Calculated properties

With transition-state theory on rev-vdW-DF2//r2SCAN+rVV10, we obtain for MoO2Br2 adsorbed on a-SiO$_{2}$ slab with 4.1 surface OH per nm² (simulation cell cross-section 1.45 nm²) (remark: not checked against measurements; one patch of a glass that a learned potential made; the slab has a lower form) a molecular desorption activation energy from the local Arrhenius slope at 250 °C of 0.72 eV, a log10 of the molecular desorption rate constant in s⁻¹ at 150 °C of 9.3, a log10 of the molecular desorption rate constant in s⁻¹ at 250 °C of 10.9, a log10 of the molecular desorption rate constant in s⁻¹ at 350 °C of 12.0 and a log10 of the molecular desorption rate constant in s⁻¹ at 450 °C of 12.8.
Calculations on Mo(CO)6 adsorbed on a full inhibitor layer of isopropanol (bound by iPrOH + OH* → C3H7O* + H2O; 3.6 per nm²), less one molecule per cell, on a-Al$_{2}$O$_{3}$ slab with 7.2 surface OH per nm² (simulation cell cross-section 1.11 nm²) with transition-state theory on rev-vdW-DF2//r2SCAN+rVV10 (remark: not checked against measurements; one patch of a glass that a learned potential made; the slab has a lower form; with estimated vibrations) yield a molecular desorption activation energy from the local Arrhenius slope at 250 °C of 0.38 eV, a log10 of the molecular desorption rate constant in s⁻¹ at 150 °C of 11.9 and a log10 of the molecular desorption rate constant in s⁻¹ at 250 °C of 12.7.
With transition-state theory on rev-vdW-DF2//r2SCAN+rVV10, we obtain for dicarbonyl(methylcyclopentadienyl)(nitrosyl)molybdenum adsorbed on clean W(110) surface (simulation cell cross-section 1.13 nm²) (remark: this method missed its lab check on desorption; the adsorbed molecule has a nearly broken bond) a molecular desorption activation energy from the local Arrhenius slope at 250 °C of 6.25 eV, a log10 of the molecular desorption rate constant in s⁻¹ at 150 °C of -52.8, a log10 of the molecular desorption rate constant in s⁻¹ at 250 °C of -38.5, a log10 of the molecular desorption rate constant in s⁻¹ at 350 °C of -28.9 and a log10 of the molecular desorption rate constant in s⁻¹ at 450 °C of -21.9.
Calculations on (cyclopentadienyl)trimethoxohafnium adsorbed on a full inhibitor layer of acetic acid (bound by AcOH + NH2* → C2H3O2* + NH3; 4.3 per nm²), less one molecule per cell, on a-Si$_{3}$N$_{4}$ with 4.3 NH$_{2}$/nm² and 4.3 NH/nm² (simulation cell cross-section 1.16 nm²) with transition-state theory on optB88-vdW//r2SCAN+rVV10 (remark: not checked against measurements; one patch of a glass that a learned potential made; the slab has a lower form; with estimated vibrations) yield a molecular desorption activation energy from the local Arrhenius slope at 250 °C of 1.12 eV, a log10 of the molecular desorption rate constant in s⁻¹ at 150 °C of 4.9, a log10 of the molecular desorption rate constant in s⁻¹ at 250 °C of 7.5 and a log10 of the molecular desorption rate constant in s⁻¹ at 350 °C of 9.2.
Calculations on butanal adsorbed on amorphous HfO2 with 6.7 OH per nm² (1.19 nm² cell) with transition-state theory on r2SCAN+rVV10 (remark: not checked against measurements; one patch of a glass that a learned potential made) yield a molecular desorption activation energy from the local Arrhenius slope at 250 °C of 1.11 eV, a log10(ν$_{des}$ / s⁻¹) for desorption of the intact molecule at 250 °C of 17.8, a log10 of the molecular desorption rate constant in s⁻¹ at 150 °C of 4.5, a log10 of the molecular desorption rate constant in s⁻¹ at 250 °C of 7.1, a log10 of the molecular desorption rate constant in s⁻¹ at 350 °C of 8.8 and a log10 of the molecular desorption rate constant in s⁻¹ at 450 °C of 10.0.
With transition-state theory on optB88-vdW//r2SCAN+rVV10, we obtain for bis(ethylcyclopentadienyl)ruthenium adsorbed on a full inhibitor layer of hexamethyldisilazane (bound by SiMe3(NHSiMe3) → Si2C6H18N* + ½ H2; 1.9 per nm²) on bare Ru(0001) (1.57 nm² cell) (remark: not checked against measurements; with estimated vibrations) a molecular desorption activation energy from the local Arrhenius slope at 250 °C of 0.80 eV, a log10 of the molecular desorption rate constant in s⁻¹ at 150 °C of 8.7, a log10 of the molecular desorption rate constant in s⁻¹ at 250 °C of 10.5 and a log10 of the molecular desorption rate constant in s⁻¹ at 350 °C of 11.7.
With transition-state theory on r2SCAN+rVV10, we obtain for MoOCl4 adsorbed on a full inhibitor layer of butylphosphonic acid (bound by BuPO3H2 → PC4H10O3* + ½ H2; 5.6 per nm²), less one molecule per cell, on pristine (100) surface of TiN (simulation cell cross-section 1.78 nm²) (remark: not checked against measurements; each molecule is taken to wait as the bound ion; the adsorbed precursor is ionized, so this holds only at about one per cell; with estimated vibrations) a molecular desorption activation energy from the local Arrhenius slope at 400 °C of 1.81 eV, a log10(ν$_{des}$ / s⁻¹) for desorption of the intact molecule at 400 °C of 16.6, a log10 of the molecular desorption rate constant in s⁻¹ at 250 °C of -0.9, a log10 of the molecular desorption rate constant in s⁻¹ at 400 °C of 3.0 and a log10 of the molecular desorption rate constant in s⁻¹ at 550 °C of 5.5.
Calculations on Mo(C6H6)2 adsorbed on a full inhibitor layer of (dimethylamino)trimethylsilane (bound by SiMe3(NMe2) → SiC5H14N* + ½ H2; 2.0 per nm²), less one molecule per cell, on bare Mo(110) (1.54 nm² cell) with transition-state theory on optB88-vdW//r2SCAN+rVV10 (remark: not checked against measurements; a structure isn't fully relaxed; with estimated vibrations) yield a molecular desorption activation energy from the local Arrhenius slope at 250 °C of 2.95 eV, a log10 of the molecular desorption rate constant in s⁻¹ at 150 °C of -17.4, a log10 of the molecular desorption rate constant in s⁻¹ at 250 °C of -10.7 and a log10 of the molecular desorption rate constant in s⁻¹ at 350 °C of -6.1.